When a NbSb2(110) slab [C2/m] (slab thickness = 10.0 Å) is calculated with PBEsol, the mean NN distance is 2.815 angstrom, the film thickness (nucleus to nucleus) is 9.036 angstrom and the shortest interatomic distance is 2.747 angstrom.

When a sheet of BiSbSTe2 [R3m] (3 layers) is calculated with PBE+D3(BJ), the mean NN distance is 2.928 angstrom, the thickness between the outermost atoms is 26.57 angstrom and the mean interlayer distance is 9.691 angstrom.

When the (10-10) surface of MoN [P63/mmc] (4.9 Å film) is calculated with PBEsol, the mean NN distance is 2.070 angstrom, the film thickness (nucleus to nucleus) is 3.803 angstrom and the shortest interatomic distance is 2.064 angstrom.

When a NiCuAl(110) slab [F-43m] (slab thickness = 7.9 Å) is calculated with PBE, the mean NN distance is 2.368 angstrom, the film thickness (nucleus to nucleus) is 6.087 angstrom and the shortest interatomic distance is 2.339 angstrom.